{"compound": "MnCN2", "space_group": "R-3m", "system": "O substituting for N, 1 in 16", "method": "OFR2", "remark": "doubtful", "total magnetic moment per cell [Bohr magnetons]": 0.060, "maximum atom-resolved spin moment [Bohr magnetons]": 4.309}
{"compound": "monoclinic B2CuO5Ra", "space_group": "C2", "system": "Al_Cu defect, 20% Al doping", "method": "r²SCAN", "total magnetic moment per cell [Bohr magnetons]": 3, "maximum atom-resolved spin moment [Bohr magnetons]": 0.609}
{"compound": "monoclinic HfS4Sn", "space_group": "C2/m", "system": "As_S defect (next to 2 Hf and 1 Sn), 1 of 24 replaced", "method": "r2SCAN+D3(BJ)", "total magnetic moment per cell [Bohr magnetons]": 1, "maximum atom-resolved spin moment [Bohr magnetons]": 0.434}
{"compound": "HfPtSi", "space_group": "Pnma", "system": "Mn substituting for Pt, 1 in 8", "method": "r2SCAN+rVV10", "total magnetic moment per cell [Bohr magnetons]": 2.978, "maximum atom-resolved spin moment [Bohr magnetons]": 3.083}